First-principles data

According to r2SCAN meta-GGA, Ru at the Ir(111)‖3C-SiC(111) coincidence interface, SiC being Si-terminated (substituting at the Ir site of greatest compression, areal density one solute per 0.77 nm², 4:3 cell matching, rotation angle 30°, SiC in-plane strains of 1.9% and 1.9%) (remark: not checked against measurements; an idealized interface, with no sites tried inside the SiC) has an energy change on moving the solute from a substitutional site in bulk Ir to the segregation site of 0.00 eV. At the r2SCAN meta-GGA level, the Sn impurity at a coherent Ir(111)–Ru(0001) interface (occupying the Ir lattice site 3.3 Å from the boundary plane, 0.77 nm² of interface per impurity atom, 1:1 surface cell coincidence, in-plane misorientation 0°, Ru slab strained by 0.5% and 0.5%) (remark: not checked against measurements; an idealized interface, with no sites tried inside the Ru) shows an energy change on moving the solute from a substitutional site in bulk Ir to the segregation site of -0.04 eV. At the r2SCAN meta-GGA level, Ge impurity in the Σ5 (001) twist GB of fcc Ir (replacing Ir at the most open boundary site, coverage of one solute atom per 0.74 nm²) (remark: this method missed its lab check) shows an energy change on moving the solute from a substitutional site in bulk Ir to the segregation site of -0.32 eV. At the rev-vdW-DF2 level, interfacial Cu in the Ir(111)/two-layer graphene coincidence supercell (area per solute 0.83 nm², commensurate at 13:16 surface cells, twist angle of 13.9°, in-plane strains of -0.5% and -0.5% in the graphene) (remark: not checked against measurements; an idealized interface, with no sites tried inside the graphene) shows a solute segregation energy to the lowest-energy site from a substitutional site in bulk Ir (negative if bound) of -0.39 eV. According to RPBE, Mo at the Ir(111)/TiN(111) coincidence interface with N-terminated TiN (one solute per 1.02 nm² of interface, lattice-matched at 16:13 surface cells with a 13.9° twist, mismatch strain of 0.8% and 0.8% taken up by TiN) (remark: not checked against measurements; an idealized interface, with no sites tried inside the TiN) has a solute segregation energy to the lowest-energy site from a substitutional site in bulk Ir (negative if bound) of -0.47 eV. At the r2SCAN meta-GGA level, Cu dopant at the coincident-lattice interphase boundary between Ir(111) and body-centred cubic Ta(110) (substituting on the most compressed Ir site, solute coverage 1 atom/0.77 nm², coincidence of 6:5 surface cells, twist angle 19.5°, in-plane strain in Ta of 0.8% and -1.3%) (remark: not checked against measurements; an idealized interface, with no sites tried inside the Ta) shows an energy change on moving the solute from a substitutional site in bulk Ir to the segregation site of -0.20 eV. According to r2SCAN meta-GGA, sulfur at the coincidence-lattice interface between Ir(111) and the N-terminated (000-1) face of wurtzite-structure AlN (most stable interstitial site that displaces no host atom, one solute atom per 0.77 nm², matched at 4:3 surface cells, rotated by 30°, AlN strained by 1% and 1%) (remark: not checked against measurements; an idealized interface, with no sites tried inside the AlN) has an energy change on moving the solute from a substitutional site in bulk Ir to the segregation site of -2.40 eV.